[r2SCAN+U] Ba3HfV2O9 (space group C2): root-mean-square displacement of vanadium atoms along a at 298 K = 0.062 angstrom, u_rms(V) along b at 298 K = 0.059 angstrom, rms vibrational amplitude of vanadium in the c direction at 298 K = 0.062 angstrom, root-mean-square displacement of oxygen atoms along a at 298 K = 0.077 angstrom, u_rms(O) along b at 298 K = 0.078 angstrom, rms vibrational amplitude of oxygen in the c direction at 298 K = 0.078 angstrom
[r2SCAN+rVV10] TeSe₂ (space group P2₁): root-mean-square displacement of tellurium atoms along a at 298 K = 0.130 angstrom, u_rms(Te) along b at 298 K = 0.152 angstrom, rms vibrational amplitude of tellurium in the c direction at 298 K = 0.152 angstrom, root-mean-square displacement of selenium atoms along a at 298 K = 0.134 angstrom, u_rms(Se) along b at 298 K = 0.160 angstrom, rms vibrational amplitude of selenium in the c direction at 298 K = 0.169 angstrom
[DFT (r2SCAN)] yttrium zirconium oxide (YZrO₃) (space group C2): root-mean-square displacement of yttrium atoms along a at 298 K = 0.061 angstrom, u_rms(Y) along b at 298 K = 0.063 angstrom, rms vibrational amplitude of yttrium in the c direction at 298 K = 0.061 angstrom, root-mean-square displacement of zirconium atoms along a at 298 K = 0.060 angstrom, u_rms(Zr) along b at 298 K = 0.061 angstrom, rms vibrational amplitude of zirconium in the c direction at 298 K = 0.070 angstrom
[DFT (r2SCAN)] CsK2AuO2 (space group Pnma): root-mean-square displacement of gold atoms along a at 298 K = 0.118 angstrom, u_rms(Au) along b at 298 K = 0.119 angstrom, rms vibrational amplitude of gold in the c direction at 298 K = 0.129 angstrom, root-mean-square displacement of oxygen atoms along a at 298 K = 0.140 angstrom, u_rms(O) along b at 298 K = 0.160 angstrom, rms vibrational amplitude of oxygen in the c direction at 298 K = 0.147 angstrom
[r2SCAN+rVV10] BaIn2Te2S2 (space group Cccm): root-mean-square displacement of tellurium atoms along a at 298 K = 0.120 angstrom, u_rms(Te) along b at 298 K = 0.151 angstrom, rms vibrational amplitude of tellurium in the c direction at 298 K = 0.111 angstrom, root-mean-square displacement of sulfur atoms along a at 298 K = 0.123 angstrom, u_rms(S) along b at 298 K = 0.128 angstrom, rms vibrational amplitude of sulfur in the c direction at 298 K = 0.132 angstrom
[DFT (r2SCAN)] yttrium oxyorthogermanate (Y₂GeO₅) (space group C2/c): root-mean-square displacement of yttrium atoms along a at 298 K = 0.071 angstrom, u_rms(Y) along b at 298 K = 0.076 angstrom, rms vibrational amplitude of yttrium in the c direction at 298 K = 0.069 angstrom, root-mean-square displacement of germanium atoms along a at 298 K = 0.065 angstrom, u_rms(Ge) along b at 298 K = 0.067 angstrom, rms vibrational amplitude of germanium in the c direction at 298 K = 0.075 angstrom
[DFT (r2SCAN)] barium yttrium silver sulfide (Ba₂YAg₅S₆) (space group C2/m): root-mean-square displacement of silver atoms along a at 298 K = 0.159 angstrom, u_rms(Ag) along b at 298 K = 0.160 angstrom, rms vibrational amplitude of silver in the c direction at 298 K = 0.126 angstrom, root-mean-square displacement of barium atoms along a at 298 K = 0.107 angstrom, u_rms(Ba) along b at 298 K = 0.095 angstrom, rms vibrational amplitude of barium in the c direction at 298 K = 0.110 angstrom
[DFT (r2SCAN)] AgPtTeO₆ (space group C2/c): root-mean-square displacement of silver atoms along a at 298 K = 0.090 angstrom, u_rms(Ag) along b at 298 K = 0.071 angstrom, rms vibrational amplitude of silver in the c direction at 298 K = 0.086 angstrom, root-mean-square displacement of platinum atoms along a at 298 K = 0.058 angstrom, u_rms(Pt) along b at 298 K = 0.057 angstrom, rms vibrational amplitude of platinum in the c direction at 298 K = 0.078 angstrom
[DFT (r2SCAN)] lithium strontium iron nitride (LiSr₂Fe₂N₃) (space group C2/c): root-mean-square displacement of iron atoms along a at 298 K = 0.076 angstrom, u_rms(Fe) along b at 298 K = 0.072 angstrom, rms vibrational amplitude of iron in the c direction at 298 K = 0.080 angstrom, root-mean-square displacement of nitrogen atoms along a at 298 K = 0.094 angstrom, u_rms(N) along b at 298 K = 0.078 angstrom, rms vibrational amplitude of nitrogen in the c direction at 298 K = 0.095 angstrom
[r2SCAN+rVV10] barium indium phosphide (Ba₃In₂P₄) (space group C2/c): root-mean-square displacement of phosphorus atoms along a at 298 K = 0.101 angstrom, u_rms(P) along b at 298 K = 0.093 angstrom, rms vibrational amplitude of phosphorus in the c direction at 298 K = 0.114 angstrom
[DFT (r2SCAN)] SrVO₃Cl (space group Pnma): root-mean-square displacement of oxygen atoms along a at 298 K = 0.109 angstrom, u_rms(O) along b at 298 K = 0.101 angstrom, rms vibrational amplitude of oxygen in the c direction at 298 K = 0.105 angstrom, root-mean-square displacement of chlorine atoms along a at 298 K = 0.106 angstrom, u_rms(Cl) along b at 298 K = 0.100 angstrom, rms vibrational amplitude of chlorine in the c direction at 298 K = 0.131 angstrom
[r2SCAN+U] LaCrSbO₆ (space group Cc): root-mean-square displacement of lanthanum atoms along a at 298 K = 0.093 angstrom, u_rms(La) along b at 298 K = 0.090 angstrom, rms vibrational amplitude of lanthanum in the c direction at 298 K = 0.068 angstrom, root-mean-square displacement of chromium atoms along a at 298 K = 0.063 angstrom, u_rms(Cr) along b at 298 K = 0.065 angstrom, rms vibrational amplitude of chromium in the c direction at 298 K = 0.078 angstrom